{"compound": "W3NbS3Se5", "space_group": "Pm, #6", "system": "neutral S monovacancy (site 2 of 3), 24-atom supercell", "method": "GFN1-xTB (tight binding)", "mean density of states in a window of roughly ±0.4 eV centred on EF [states/eV per atom]": 0.409}
{"compound": "Sr2Mg4InGe3", "space_group": "P-4m2", "system": "neutral Mg-on-Ge antisite (4-fold site), 30-atom cell", "method": "r2SCAN+D3(BJ)", "mean density of states in a window of roughly ±0.4 eV centred on EF [states/eV per atom]": 0.229}
{"compound": "RuPdAs", "space_group": "F-43m", "system": "P substituting for As, 1 in 16", "method": "r2SCAN+D3(BJ)-ATM", "mean density of states in a window of roughly ±0.4 eV centred on EF [states/eV per atom]": 0.468}
{"compound": "tin tungsten molybdenum sulfide (SnW2MoS8)", "space_group": "Pmm2, #25", "system": "P incorporated on the S sublattice (next to 1 Mo and 2 W), 1 in every 16 substituted", "method": "vdW-DF-cx", "mean density of states in a window of roughly ±0.4 eV centred on EF [states/eV per atom]": 0.306}